[r²SCAN] orthorhombic Ti5TaCo6(0 1 0) surface (space group No. 65), slab thickness = 18.8 Å (remark: doubtful): surface energy = 2.3 J/m²
[r2SCAN+D4] monoclinic Ag5Cu2(1 0 0) surface (space group No. 12), slab thickness = 14.2 Å (remark: doubtful: it includes the strain energy of another functional's geometry): surface energy = 1.5 J/m²
[HSE] rhombohedral FePt2Au(11-20) surface (space group No. 166), slab thickness = 5.5 Å (remark: doubtful: it includes the strain energy of another functional's geometry): surface energy = 1.6 J/m²
[HSEsol+SOC] monoclinic Hf2CoSn(0 1 0) surface (space group No. 11), slab thickness = 3.6 Å (remark: doubtful: it includes the strain energy of another functional's geometry): surface energy = 1.9 J/m²